Calculated properties

Calculations on Rb2Au3TlSb2 (space group R-3m, rhombohedral) with DFT-HSE06 yield a calculated band gap of 0.7 eV. Calculations on CaAlSiH (space group P3m1, trigonal) with DFT-HSE06 yield a calculated band gap of 0.9 eV. With G0W0 with spin-orbit coupling, we obtain for Pb2O3 (space group R-3, rhombohedral) a calculated band gap of 2.8 eV. With DFT-r2SCAN, we obtain for Si5N7 (space group P-6, hexagonal) a calculated band gap of 3.7 eV. With DFT-HSE06, we obtain for Na2SrTa2O7 (space group I4/mmm, tetragonal) a calculated band gap of 3.7 eV. With DFT-HSE06, we obtain for PbHgF6 (space group R-3, rhombohedral) a calculated band gap of 3.1 eV. With DFT-HSE06, we obtain for PbS2 (space group I4/mcm) a calculated band gap of 0.5 eV. Calculations on ordered ZnSn0.5Si0.5Sb2 (space group I-4, tetragonal) with DFT-r2SCAN yield a calculated band gap of 0.6 eV. With DFT-r2SCAN, we obtain for IrSn2 (space group I4/mcm, tetragonal) a calculated band gap of 0.0 eV. Experiment gives IrSn2 (Fm-3m) a band gap of 0 eV (a metal, no gap). Calculations on Ca2(NO3)(OH)3 (space group P-62m, hexagonal) with DFT-HSE06 yield a calculated band gap of 4.7 eV. Calculations on Cu2MgSiTe4 (space group I-42m, tetragonal) with DFT-HSE06 yield a calculated band gap of 1.6 eV. With DFT-r2SCAN, we obtain for monoclinic NbTe2 (space group C2/m) a calculated band gap of 0.0 eV. Measurements on it find a band gap of 0 eV (a metal, no gap). With r²SCAN+D4, we obtain for Li4ZnO3 (space group I-4m2, tetragonal) a calculated band gap of 3.7 eV. Calculations on ZnF2 (space group C2/m, monoclinic) with DFT-HSE06 yield a calculated band gap of 6.3 eV. In experiments on ZnF2 (P42/mnm), the band gap is 7.0 eV. Calculations on Rb2LiPO4 (space group F-43m, cubic) with DFT-HSE06 yield a calculated band gap of 5.9 eV. Calculations on SbS2 (space group C2/m, monoclinic) with DFT-HSE06 yield a calculated band gap of 1.4 eV.